formula & system & functional & remark & adsorption energy, negative when adsorption is favourable [eV] \\
\hline
1,2,4-triazole adsorbed on amorphous SiO2 with 4.1 Si-CH3 per nm² & undissociated, 0.69 molecules/nm² & ωB97M-V//r²SCAN+rVV10 & not checked against measurements; one small patch, and a learned potential made the glass & -0.84 \\
GaEt3 adsorbed on chlorinated monoclinic HfO2(-111), with 2.3 terminal Cl and 6.9 bridging Cl per nm² & coverage 0.76 per nm², intact & ωB97M-V//r²SCAN+rVV10 & not checked against measurements & -0.82 \\
Ti(OiPr)4 adsorbed on amorphous Al2O3 with 7.2 OH per nm² & undissociated, 0.45 molecules/nm² & HSE06-D3//r²SCAN+rVV10 & not checked against measurements; one small patch, and a learned potential made the glass; the surface is metastable, as it has a lower form; a bond of the surface opens & -2.16 \\
aniline adsorbed on Si(111), with one H on each top Si atom & undissociated, 0.87 molecules/nm² & RPBE-D3//r²SCAN+rVV10 & not checked against measurements & -0.41 \\